| Crystal | Space group | Case | Functional | Remark | Result |
|---|---|---|---|---|---|
| Pb₂CN₂Cl₂ | C2/m, monoclinic | - | r²SCAN | - | unit cell dimension a 9.717 Å; b lattice parameter 4.148 Å; lattice parameter c 7.531 Å; D_calc 5.804 g/cm3; average nearest-neighbor distance 2.094 Å; β (conventional cell) 97.98 deg |
| lanthanum yttrium scandium oxide (La₂Y₂Sc₂O₉) | Cm, monoclinic | point defect Sc(Y)× (7-fold site), 30-atom supercell | HSE | - | calculated maximum gap around the Fermi energy 5.413 eV; calculated HOMO-LUMO energy gap ΔEHL 5.413 eV |
| lanthanum palladium copper germanide (La₂PdCuGe₂) | P6̄m2, hexagonal | point defect Vac(Ge)× (next to 3 Pd), 24-atom supercell, referenced to the pure elements | HSE | doubtful: it includes the strain energy of another functional's geometry | formation enthalpy 2.47 eV |
| Ba-Ag-Zn-Al compound Ba₂Ag₃ZnAl₄ | P4̄m2, tetragonal | point defect Baᵢ×, 30-atom supercell, referenced to the pure elements | r2SCAN+SOC | doubtful: it includes the strain energy of another functional's geometry | formation enthalpy 2.04 eV |
| strontium aluminum niobium oxide (SrAlNbO₅) | C2/c, monoclinic | point defect Cd(Al), 1 of 4 replaced | GGA-PBEsol | - | calculated maximum gap around the Fermi energy 3.068 eV; calculated HOMO-LUMO energy gap ΔEHL 0.000 eV |
| HgZn₆S₅Se₂ | R3m, rhombohedral | point defect Vac(S)× (site 1 of 5), 42-atom supercell | HSE | - | calculated maximum gap around the Fermi energy 1.183 eV; calculated HOMO-LUMO energy gap ΔEHL 1.183 eV |
| cadmium mercury telluride (CdHgTe₂) | Pnma, orthorhombic | (001) slab, film thickness 12.0 Å | r²SCAN | - | IP 4.92 eV |
| RbPtO₆I | P312, trigonal | (112̄0) slab, film thickness 5.2 Å | vdW-DF2 | - | IP 5.89 eV |
| SnGeSSe₃ | Cm, monoclinic | - | PET-MAD-S 1.6+D3(BJ) (machine-learned potential) | without LO-TO splitting | highest-frequency Γ mode without LO–TO splitting 334 cm⁻¹ |
| Ga5P3As2 | Imm2 | (100) surface, 5.9 Å film | LDA+SOC | - | IP 5.48 eV |
| cadmium indium aluminum oxide (Cd₃InAlO₆) | R3m, rhombohedral | point defect Vac(O)× (site 2 of 6), 33-atom supercell, referenced to the pure elements | GGA-PBEsol | - | formation enthalpy 2.27 eV |
| barium copper bismuth oxide (Ba₂Cu₃BiO₆) | P4/mmm, tetragonal | point defect Vac(Bi)×, 48-atom supercell, referenced to the pure elements | MACE-MPA-0 (machine-learned potential) | - | formation enthalpy 3.14 eV |